DFT results

Within SOGGA11, SrGeF (R-3m) (remark: doubtful: it relaxed to a cell whose proportions differ from the given one's by over 8%; without LO-TO splitting) is found to have a highest phonon wavenumber at q = 0 (without LO–TO splitting) of 256 cm^-1.

Within N12, SrAg2Se2 (R-3m) (remark: without LO-TO splitting) is found to have a highest phonon wavenumber at q = 0 (without LO–TO splitting) of 144 cm^-1.

Within DFT (PBEsol), Mo6Nb (R-3m) (remark: without LO-TO splitting) is found to have a highest phonon wavenumber at q = 0 (without LO–TO splitting) of 245 cm^-1.

Within MACE-MPA-0 (machine-learned potential), RuCo2Ni2 (R-3m) (remark: without LO-TO splitting) is found to have a highest phonon wavenumber at q = 0 (without LO–TO splitting) of 247 cm^-1.

MoTiN (P4/nmm) (cell parameters taken from HfMoN) was studied in DFT (PBEsol) (remark: without LO-TO splitting), where its highest phonon wavenumber at q = 0 (without LO–TO splitting) equals 554 cm^-1.

Within DFT (PBEsol), Ni5Hf (Cmmm) (remark: without LO-TO splitting) is found to have a highest phonon wavenumber at q = 0 (without LO–TO splitting) of 269 cm^-1.

Within HSE06 hybrid DFT, Au3Zr (P6_3/mmc) (remark: without LO-TO splitting) is found to have a highest phonon wavenumber at q = 0 (without LO–TO splitting) of 168 cm^-1.

InZn3Ba (I4mm) was studied in HSE06 hybrid DFT (remark: without LO-TO splitting), where its highest phonon wavenumber at q = 0 (without LO–TO splitting) equals 149 cm^-1.